DFT results

formula; space group; system; functional; remark; work function [eV]
tetragonal MoTiNb2C4(100); I-4m2, #119; 11.0 Å thick film; SOGGA; -; 3.81
orthorhombic Al6Ga2Co(001); Immm, #71; 6.2 Å thick film; DFT (PBEsol); -; 4.43
Sc6Sn2O; -; (0001) film, about 10 Å thick (on the ordered crystal's own axes), with Al for the outermost Sc; HSE12s; -; 4.00
Cu4Co; -; (0001)-oriented slab, film thickness ~10 Å, {111}-oriented with respect to the parent cubic axes, Ru in place of the outermost Cu; r2SCAN meta-GGA; doubtful; 5.63
CuPd2Ca2; -; (100)-oriented slab, slab thickness of about 7 Å, indexed in the ordered cell, Ca atoms nearest the surface replaced with Ba; DFT (PBEsol); -; 2.54
orthorhombic ZnPtSr(010); Pnma, #62; 6.7 Å thick film; DFT (PBEsol); -; 3.29
monoclinic TaZrHf2S8; C2/m, #12; freestanding sheet, layer number N = 1; rev-vdW-DF2; -; 5.43
monoclinic Ag7Au3(110); C2/m, #12; 7.8 Å thick film; r2SCAN meta-GGA; -; 4.26
tetragonal Rh2TbGe2(100); I4/mmm, #139; 8.2 Å thick film; PBEsol+SOC; -; 4.16
HfAgZn; P4/nmm; (001) surface, 10.7 Å film; r2SCAN meta-GGA; -; 4.26
orthorhombic Pt2La3Ca(110); Pmc2_1, #26; 13.0 Å thick film; SG4; -; 2.54
ZrCl; -; freestanding sheet; HSE06 hybrid DFT; -; 4.41
Hf3SiN; -; (110)-oriented slab, with a thickness of about 10 Å, orientation given in the ordered crystal's own axes; DFT (PBEsol); -; 3.69
orthorhombic Al2Ir(001); Cmcm, #63; 12.4 Å thick film; r2SCAN meta-GGA; -; 4.19
Y2Pd2In; -; (100) film, about 8 Å thick; DFT (PBEsol); -; 3.21
MoTi2Ge2Si4; -; (001)-oriented slab, with a thickness of about 13 Å, orientation given in the ordered crystal's own axes; HSEsol; -; 3.75